DFT results

HSE06 on r2SCAN geometries run on amorphous In-Ga-Zn oxide (In:Ga:Zn = 2:1:3), O atom (bonded to 2 In and 2 Zn; 3.79 Å from the defect) at an O vacancy (charge 0; the missing O was bonded to 2 In and 2 Zn; nearest metals Zn at 1.4 Å, In at 1.8 Å, Zn at 1.9 Å, In at 2.5 Å and In at 3.5 Å) (remark: such values missed their lab check; a learned potential made the glass) finished: ¹⁷O QCC (C_Q) = 2.45 MHz
r2SCAN meta-GGA run on amorphous In-Ga-Zn oxide (In:Ga:Zn = 3:1:1), O atom (bonded to 3 In and 1 Zn; 3.60 Å from the defect) at interstitial H (charge -1; as H on metal; nearest metals In at 1.9 Å, In at 2.2 Å, Ga at 2.8 Å, Zn at 2.9 Å and In at 2.9 Å) (remark: such values missed their lab check; a learned potential made the glass; usually not the lowest form at this charge; the sign means little, as η is near 1) finished: ¹⁷O QCC (C_Q) = 2.60 MHz, asymmetry ηQ of the quadrupole coupling tensor = 0.99
r2SCAN with semicore states run on a-InGaZnO (In:Ga:Zn = 2:3:1), O atom (bonded to 2 In and 2 Ga at 1.87 to 2.18 Å), pristine, quenched model 4 (remark: such values missed their lab check; a learned potential made the glass) finished: ¹⁷O QCC (C_Q) = 2.08 MHz
LAK on r2SCAN geometries run on amorphous In-Zn oxide (In:Zn = 2:1), O atom (bonded to 4 In; 2.43 Å from the defect) at interstitial H (charge -1; as a hydroxyl; nearest metals Zn at 2.5 Å, In at 2.6 Å, In at 2.6 Å, Zn at 2.7 Å and In at 2.9 Å) (remark: such values missed their lab check; a learned potential made the glass; it may ionize in a larger cell; metals trap two of the electrons, and in HSE06 such forms are almost never as stable as charge +1; includes a lasting rearrangement of the glass; the sign means little, as η is near 1) finished: ¹⁷O QCC (C_Q) = -1.64 MHz
HSE06 on r2SCAN geometries run on a-InGaO (In:Ga = 1:5), O atom (bonded to 3 Ga; 3.34 Å from the defect) at an O vacancy with one H 2.9 Å away (charge -1; as H on metal; the missing O was bonded to 4 Ga; the metals nearest to the vacant site are Ga at 1.4 Å, Ga at 1.5 Å, Ga at 2.4 Å, Ga at 3.5 Å and Ga at 3.8 Å) (remark: such values missed their lab check; a learned potential made the glass; metals trap two of the electrons, and in HSE06 such forms are almost never as stable as charge +1) finished: ¹⁷O QCC (C_Q) = 6.92 MHz
HSE06 on r2SCAN geometries run on amorphous Ga-Zn oxide (Ga:Zn = 2:1), O atom (bonded to 2 Ga and 1 Zn; 3.58 Å from the defect) at interstitial H (charge +1; as a hydroxyl; nearest metals Ga at 2.3 Å, Zn at 2.6 Å, Zn at 2.6 Å, Ga at 3.0 Å and Zn at 3.3 Å) (remark: such values missed their lab check; a learned potential made the glass) finished: ¹⁷O QCC (C_Q) = 4.30 MHz
LAK on r2SCAN geometries run on a-InGaZnO (In:Ga:Zn = 2:1:2), O atom (bonded to 3 In and 1 Ga; 3.93 Å from the defect) at interstitial H (charge -1; as a hydroxyl; nearest metals Zn at 2.6 Å, Zn at 2.7 Å, In at 2.7 Å, Ga at 3.0 Å and Zn at 3.2 Å) (remark: such values missed their lab check; a learned potential made the glass; it may ionize in a larger cell; metals trap two of the electrons, and in HSE06 such forms are almost never as stable as charge +1; includes a lasting rearrangement of the glass) finished: ¹⁷O QCC (C_Q) = 3.13 MHz
HSE06 on r2SCAN geometries run on amorphous In-Zn oxide (In:Zn = 1:2), O atom (bonded to 2 In and 2 Zn; 2.88 Å from the defect) at an O vacancy (charge 0; the missing O was bonded to 2 In and 2 Zn; nearest metals In at 1.7 Å, Zn at 2.1 Å, Zn at 2.4 Å, In at 2.6 Å and Zn at 3.2 Å) (remark: such values missed their lab check; a learned potential made the glass; it may ionize in a larger cell) finished: ¹⁷O QCC (C_Q) = 0.71 MHz
HSE06 on r2SCAN geometries run on a-GaZnO (Ga:Zn = 5:1), O atom (bonded to 3 Ga; 3.99 Å from the defect) (the higher in coupling of 2 such) at interstitial H (charge +1; as a hydroxyl; nearest metals Ga at 2.3 Å, Ga at 2.4 Å, Ga at 2.5 Å, Ga at 2.6 Å and Ga at 3.4 Å) (remark: such values missed their lab check; a learned potential made the glass; includes a lasting rearrangement of the glass) finished: ¹⁷O QCC (C_Q) = 5.81 MHz
HSE06 on r2SCAN geometries run on a-InGaO (In:Ga = 3:1), O atom (bonded to 2 In and 1 Ga; 3.05 Å from the defect) at interstitial H (charge -1; as H on metal; nearest metals In at 1.7 Å, In at 2.0 Å, In at 3.0 Å, In at 3.3 Å and In at 3.4 Å) (remark: such values missed their lab check; a learned potential made the glass; usually not the lowest form at this charge) finished: ¹⁷O QCC (C_Q) = 5.05 MHz
HSE06 on r2SCAN geometries run on a-InGaO (In:Ga = 1:1), O atom (bonded to 2 In and 1 Ga; to 2 In and 2 Ga without the defect; 2.91 Å from the defect) at an O vacancy holding two H (charge +2; as one H on metal and a hydroxyl; the missing O was bonded to 2 In and 2 Ga; nearest metals Ga at 2.0 Å, In at 2.3 Å, Ga at 2.3 Å, In at 3.0 Å and In at 3.3 Å) (remark: such values missed their lab check; a learned potential made the glass) finished: ¹⁷O QCC (C_Q) = 2.91 MHz
r2SCAN meta-GGA run on amorphous InGaZnO₄ with a low mass density of 5.53 g cm⁻³, O atom (bonded to 1 Ga and 3 Zn; 3.85 Å from the defect) at two interstitial H from a split H2 (charge 0; as one H on metal and a hydroxyl; the metals nearest to either H are Zn at 1.7 Å, Zn at 1.7 Å, Zn at 2.3 Å, Ga at 2.4 Å and Ga at 2.6 Å) (remark: such values missed their lab check; a learned potential made the glass) finished: ¹⁷O QCC (C_Q) = 2.10 MHz, asymmetry ηQ of the quadrupole coupling tensor = 0.36